First-principles data

Task: estimate the r2SCAN+rVV10 result for a polar Pca2_1 Hf0.5Zr0.5O2(001) slab between the (110) faces of two tungsten electrodes shorted together (N = 8 cation planes, ordered alloy, bcc W strained to the film, abrupt monodomain model, polarization counted from cubic fluorite, pointing away from the bottom interface, one added O between cation planes 3 and 4 counted up from the bottom, one per 79 Å², neutral supercell) (remark: not checked against measurements).
Answer: ΔE_f(added O), O2 reference at 0 K, uncorrected 1.39 eV, number of electrons donated by the defect to the bottom electrode's own atoms (Bader analysis) -0.02, ΔN_e (Bader, defect to top electrode's own atoms) -0.03 and Bader charge of the added O -0.72 e